DFT results

Within r2SCAN ΔSCF on r2SCAN+rVV10 geometries, a surface Zn atom (bonded to 2 F and O, and to F of the adsorbate; 1.2 Å below the adsorbate-free surface's top heavy atom; one of 2 alike) beside reacted ClF3 (split into ClF2 (on O and Zn) and F (on Zn)) on fluorinated wurtzite ZnO(10-10) (F coverage 11.9 nm⁻²) (surface coverage 0.75 nm⁻²) (remark: its lab check passed, but had no case like this; the surface is metastable, as it has a lower form; other products may be lower) is found to have a core-level Zn 2p3/2 binding-energy shift (relative to the substrate's own line) of 0.69 eV, an initial-state part of the Zn 2p3/2 shift (relative to the substrate's own line) of -0.13 eV and a final-state (screening) part of the Zn 2p3/2 shift (relative to the substrate's own line) of 0.82 eV.